DFT results

r2SCAN meta-GGA predicts that an O vacancy in the interfacial region between Al2O3 and the Ga-terminated GaAs(001) substrate (1.3 Å into the amorphous Al2O3 from interface 2, the lower cation-terminated (001) face of GaAs against Al2O3, at a site bonded to 2 Al + 1 Ga) (remark: one site in one model; shallow levels aren't counted; a lower structure may be missing) has a thermodynamically stable charge state for EF at the GaAs valence band maximum of 2 e and a stable charge state at the CBM of GaAs of 0.00 e.